Crystal & Theory & Remark & dTS(Si-F), breaking bond [Å] & TS imaginary mode frequency with a frozen slab (absolute value) [cm⁻¹] & Transition-state net Bader charge of the adsorbate [e] & Zero-point energy contribution to the forward activation barrier [eV] \\
\hline
the reaction SiF3N(CH3)2* → SiF2N(CH3)2* + F* on Co/Si-terminated CoSi2(110) & rev-vdW-DF2 & the saddle is mainly another motion than the bond's breaking & 1.73 & 44 & -0.33 & -0.03 \\